compound; system; functional; remark; result
reaction Mo((CH3)3CN)2(N(CH3)2)2* → Mo((CH3)3CN)2(CH3NCH2)(N(CH3)2)* + H* on Mo(110) precovered with 1.1 (CH3)3CN per nm²; 1.75 nm² cell; RPBE//rev-vdW-DF2; -; "transition-state energy relative to the gas-phase reactant 0.94 eV; difference in gas-referenced transition-state energy between the covered and clean surfaces (covered − clean) 0.89 eV"
decomposition of adsorbed SiF2(CH3)2 to adsorbed SiF2CH3 and adsorbed CH3 on the Ru(0001) surface; -; RPBE//rev-vdW-DF2; -; transition-state energy relative to the gas-phase reactant 1.73 eV
dissociation of SiCl3I* into SiCl3* and I* on Si-terminated hexagonal MoSi2(10-11); -; RPBE//rev-vdW-DF2; -; transition-state energy relative to the gas-phase reactant 0.86 eV
elementary step Si3H8* + * → SiH3SiH2* + SiH3* on tetragonal WSi2(112) with Si termination; -; RPBE//rev-vdW-DF2; -; transition-state energy relative to the gas-phase reactant 1.01 eV
reaction TiBr4* → TiBr3* + Br* on Si-terminated C54-TiSi2(111) precovered with 8.8 Br per nm²; 1.36 nm² cell; r2SCAN+rVV10//rev-vdW-DF2; "the same calculation in rev-vdW-DF2 missed its lab check on clean surfaces' barriers; the layer has a lower arrangement that the search missed; the barrier may be too high, as the path starts above the reactants' lowest state; the surface itself rearranges; the layer rearranges into a higher form than its reference, and a lower one may exist; the search may have missed a lower arrangement of the layer; may include a further rebuilding of the surface; the layer is metastable; DFT didn't follow the whole path"; transition-state energy relative to the gas-phase reactant 2.31 eV
breakdown of surface-bound AlH(CH3)2 to adsorbed AlH(CH3) and CH3 fragments on Al-terminated θ-CuAl2(001) precovered with 21.9 × 10¹⁴ Cu atoms/cm²; 1.46 nm² cell; RPBE//rev-vdW-DF2; "the layer has a lower arrangement that the search missed; the surface itself rearranges; counts from the reactant's rearranged layer; the top may be too high, as its layer is in a higher form than the reactant's; the layer is metastable"; "transition-state energy relative to the gas-phase reactant -0.36 eV; difference in gas-referenced transition-state energy between the covered and clean surfaces (covered − clean) 0.34 eV"
N2H4(ads) → NH2NH(ads) + H(ads) on MeCp-covered Ir(111) (1.2 MeCp/nm²); 1.61 nm² cell; rev-vdW-DF2; "this method missed its lab check on clean surfaces' barriers; any barrier to entering the layer is left out"; transition-state energy relative to the gas-phase reactant -0.72 eV
the reaction Rh(cod)(Cp)* → Rh(cod)* + (Cp)* on Rh(111); cod: 1,5-cyclooctadiene; RPBE//rev-vdW-DF2; "the path may rise further; only an estimate, as no saddle converged"; transition-state energy relative to the gas-phase reactant 0.79 eV